DFT results

At the PBEsol level, a cluster of 4 Rh atoms on the clean (100) surface of distorted cubic TaN (lowest-energy structure lying parallel to the surface) (remark: a soft, vacancy-free slab, unlike the real crystal) shows a minimum Rh–Rh distance within the cluster of 2.56 Å, a d_min(N_surf) of 2.07 Å, a Bader net charge on the supported cluster (positive = electron-deficient) of -1.42 e, a sum of the Hirshfeld spin moments of the cluster atoms of 0.0 μ_B and a cluster–support adhesion energy, E_adh (gas-phase cluster fixed in the adsorbed geometry as reference, positive for binding) of 12.22 eV.
At the binary-encounter-Bethe (BEB) theory on Hartree-Fock orbitals with an ωB97M-V threshold level, gaseous GaMe(OMe) (name: methoxo(methyl)gallium) (remark: not checked against measurements) shows a maximum total electron ionization cross section σ_max of 10.4 Å² and an electron kinetic energy at the ionisation cross-section peak (E_peak) of 78 eV.
According to PBE0-D3(BJ)//ωB97X-D3(BJ), the gas-phase dissociative electron attachment e⁻ + SnCl3(OSiMe3) → SnCl3⁻ + OSiMe3 (remark: not checked against measurements) has a thermochemical threshold Eth(0 K) of -0.29 eV.
At the ωB97M-V//ωB97X-D3(BJ) level, the gas-phase dissociative ionization e⁻ + GaH2(NHMe) → GaH(NHMe) + H⁺ + 2 e⁻ (remark: not checked against measurements) shows a thermochemical threshold Eth(0 K) of 16.93 eV.
At the ωB97M-V//ωB97X-D3(BJ) level, gaseous IrHCl2 (name: dichlorohydridoiridium) (remark: the singlet is spin-contaminated, so the true gap is probably about twice this) shows a ΔE_elec(singlet − triplet) of 0.23 eV.
According to r²SCAN+rVV10, the etch step *InF4 + *O + HF(g) + HF(g) → *InF4-F + *O-H + HF(g) (HF splitting its H-F bond over InF4 and O, with a second HF as the proton's relay) on fluorinated bixbyite In2O3(111) with 10.1 F/nm² (1.78 nm² supercell) (remark: other bonds change too; the surface has many forms, and lower ones may exist) has a ZPE correction to the co-adsorption energy of the two molecules in the pre-reaction state of 0.09 eV.
According to transition-state theory on r²SCAN+rVV10, the reaction [C4H10O3P]* + Ru(tmm)(CO)3 → [C4H10O3P]Ru(tmm)(CO)2* + CO (Ru(tmm)(CO)3 = tricarbonyl(trimethylenemethane)ruthenium) at a full inhibitor layer of butylphosphonic acid (bound by BuPO3H2 + OH* → PC4H10O3* + H2O; 3.4 per nm²), less one molecule per cell, on amorphous SiO2 with 4.1 OH/nm² (10 Pa gas pressure, 1.45 nm² cell) (remark: not checked against measurements; an unconfirmed saddle; one patch of a glass that a learned potential made; the slab has a lower form; with estimated vibrations) has a lg(r_net / s⁻¹) per site, competing pathways excluded, T = 150 °C of -14.3, a lg(r_net / s⁻¹) per site, competing pathways excluded, T = 250 °C of -11.9 and a lg(r_net / s⁻¹) per site, competing pathways excluded, T = 350 °C of -10.3.
At the HSE06 on r²SCAN+rVV10 geometries level, La in place of Hf paired with a vacancy of O at the 180° domain wall on (010) in polar orthorhombic (Pca21) HfO2 (with the tetragonal pattern kept and the polar layers in register, charge +1, defect at (0, 0, 0) and (-0.25, -0.25, -0.25) of the non-polar parent's cell, 3-fold O site, one defect per 53 Å² of wall) (remark: not checked against measurements; the defect's form is only metastable; uncorrected for its images' field, which can attract the wall; the defect changes its form as the wall passes) shows an absolute energy difference between the two domains of 0.271 eV.
According to TASK on r²SCAN geometries, 3C-SiC (space group F-43m) doped with 1.8×10²¹ cm⁻³ B occupying 3.7% of the Si sites (non-SOC calculation, ordered array of neutral impurities, host at its undoped r2SCAN lattice constants) (remark: the same calculation in HSE06 missed its lab check) has a m_opt (pristine host, rigid-band model, equal hole density) of 0.679 m_e and a rigid-band unscreened plasma energy of the pristine host at equal hole density of 1.91 eV.
At the r²SCAN level, an O atom (bonded to 1 In, 2 Ga and 1 Zn; to 2 Ga and 1 Zn without the defect; 3.95 Å from the defect) at an O vacancy holding two H (charge 0; as two H on metals; the missing O was bonded to 4 In; nearest metals In at 1.9 Å, In at 2.4 Å, In at 2.6 Å, In at 3.5 Å and In at 3.6 Å) in amorphous oxide with a metal composition of In:Ga:Zn = 2:1:1 (remark: such values missed their lab check; a learned potential made the glass; includes a lasting rearrangement of the glass) shows a C_Q (e²qQ/h) of ¹⁷O of 2.72 MHz and an electric field gradient asymmetry parameter of 0.79.
At the optB88-vdW//rev-vdW-DF2 level, the reaction Ni(tmeda)(C2H5)Cl* + H* → Ni(tmeda)Cl* + C2H6* on Al/Ni-terminated NiAl(110) (tmeda: tetramethylethylenediamine) (remark: this method puts whole depositions too far uphill) shows a reaction energy with each species adsorbed separately of -1.48 eV.
At the r²SCAN with a full core hole level, an O atom (of a hydroxyl; neighbours Ga at 1.88 Å (which has 4 O), Zn at 2.06 Å (5 O); H at 0.992 Å; 0.99 Å from the defect) at interstitial H (charge +1; as a hydroxyl; nearest metals Zn at 2.3 Å, Ga at 2.4 Å, Zn at 2.8 Å, In at 3.0 Å and Ga at 3.1 Å) in InGaZnO4 in the amorphous state (remark: such values missed their lab check; a learned potential made the glass; the structure isn't a minimum in HSE06; includes a lasting rearrangement of the glass) shows a ΔE_onset (O K-edge XAS, relative to the same atom without the defect) of 2.02 eV and an E_centroid(with defect) − E_centroid(without defect) for the same atom's O K-edge absorption of 0.89 eV.
According to PBEsol, the Ag(111) / Cu(111) heterojunction, both fcc (stacking from bottom to top, 3:4 coincidence cell, strain ≤ 0.3%, close-packed rows rotated by 30° from one crystal to the next) (remark: the same calculation in r2SCAN missed its lab check; an idealized interface) has a Wa for Cu over Ag of 2.21 J/m2.
According to ωB97M-V//ωB97X-D3(BJ), gaseous BHI (name: hydridoiodoboron) has a first adiabatic ionization energy of 7.21 eV.
According to RPBE on rescaled r²SCAN geometries, WC [P-6m2] (remark: not checked against measurements) has a bulk ballistic conductance per unit area along [1-210] at room temperature of 0.275 ×10¹⁵ S/m².
At the r²SCAN+rVV10 level, polar orthorhombic (Pca21) Hf0.5Zr0.5O2 with Ca on 3.12% of the cation sites, compensating vacancies on 1.56% of the O sites and uncompensated vacancies on 1.56% of the O sites (stress-free, one quasi-random Zr16Hf15CaO62 cell) (remark: not checked against measurements) shows a unit-cell parameter a of 5.235 Å, a lattice parameter b of 5.049 Å and a cell parameter c of 5.082 Å.
According to DD-RSH-CAM, interstitial Mn in monoclinic ZrO2 [P21/c] (remark: a lower state may be missing; not converged with the cell's size; less sure for a partly filled d or f shell; an unsure finite-size correction; the carriers may be the host's own; a charge may not be stable; this method missed its lab check) has a (5+/3+) CTL above the VBM of 0.69 eV and a (5+/3+) CTL below the CBM of 5.60 eV.
According to r²SCAN+rVV10, the reaction [C6H4N3]* + Mo(CO)6 → [C6H4N3]Mo(CO)5* + CO at a full inhibitor layer of benzotriazole (bound by benzotriazole + NH2* → C6H4N3* + NH3; 3.4 per nm²) on NH2/NH-terminated amorphous Si3N4 (4.3 NH2/nm², 4.3 NH/nm²) (surface cell area 1.16 nm²) (remark: one patch of a glass that a learned potential made; other bonds change too; the slab has a lower form) has a transition-state Mo–N distance (reacting atoms) of 2.76 Å and a transition-state Mo–C distance (reacting atoms) of 2.81 Å.
According to r²SCAN-D4//rev-vdW-DF2, solid Sn(dmae)2 (molecular crystal, space group Aea2, 2 formula units per primitive cell) (remark: the same calculation in rev-vdW-DF2 missed its lab check on differences between like compounds) has an energy of sublimation in the static-lattice approximation of 90.7 kJ mol⁻¹, a ΔH_subl at T = 298 K of 86.1 kJ mol⁻¹ and a D4 term of the sublimation energy excluding zero-point and thermal effects of 53.7 kJ mol⁻¹.
According to r²SCAN+rVV10, wurtzite GaN:O with 6.25% anion-site substitution and 2.08% of cation sites vacant for charge compensation (Ga47N45O3 cell at its equilibrium lattice parameters) has a mean atomic charge of Ga from Bader analysis of 1.68 e, a mean atomic charge of N from Bader analysis of -1.67 e and a mean atomic charge of O from Bader analysis of -1.33 e.
According to B3LYP-D4/C-PCM, the fourth intermediate in the aqueous cleavage of the Si-N bond of SiH(NH2)2-NHSiH3 (a cluster model of hydrogen-rich nitride or polysilazane) by water (helped by H3PO4) (3 further explicit waters, etchant at 1 mol/L, associative path; at this point: adduct) has a Si–N distance to the leaving group of 1.786 Å.
At the r²SCAN on HSE06 geometries level, La on Hf's site next to interstitial H in monoclinic HfO2 [P21/c] (charge -1, spin 1/2, about C1 symmetry, nucleus: Hf with 7 O at 2.03 to 2.26 Å and 1 H at 2.37 Å, with the most spin) (remark: this charge is never the stable one) shows a ∫(ρ↑ − ρ↓) dV over the atom's Voronoi cell of 0.295 electrons.
At the HSE06 + Boltzmann transport with a constant mean free path level, BaPtAs2 [Cmcm] (r2SCAN-optimized geometry with lattice parameters c < a < b) (remark: the same calculation in r2SCAN missed its lab check; so anisotropic that a polycrystal's value can lie far from the mean) shows an ordinary RH at 295 K (H ∥ a, low-field limit, negative if electron-like) of -5.89 ×10⁻¹⁰ m³/C, an ordinary RH at 295 K (H ∥ b, low-field limit, negative if electron-like) of 1.97 ×10⁻¹⁰ m³/C, a 295 K low-field ordinary Hall coefficient (B along c, electrons negative, holes positive) of 12.4 ×10⁻¹⁰ m³/C and a directional mean of the ordinary Hall coefficient for ωcτ ≪ 1 at 295 K (RH < 0 for electrons) of 2.83 ×10⁻¹⁰ m³/C.
According to transition-state theory on r²SCAN+rVV10 (no better than guessing on published processes), the initial uptake of HfCl4 with no inhibitor on TiN(111), with a full layer of NH in the places of the next N versus amorphous SiO2 with 4.1 OH per nm² (precursor at 10 Pa) (remark: this method missed its lab check on sticking probabilities; first steps on ideal surfaces, not a film's selectivity; one patch of a glass that a learned potential made; the slab has a lower form; this approach missed its lab check on selectivity) has a log10 of the uptake rate on NH-covered TiN over that on SiO2 (150 °C) of 0.0, a log10 of the uptake rate on NH-covered TiN over that on SiO2 (250 °C) of 0.0 and a log10 of the uptake rate on NH-covered TiN over that on SiO2 (350 °C) of 0.0.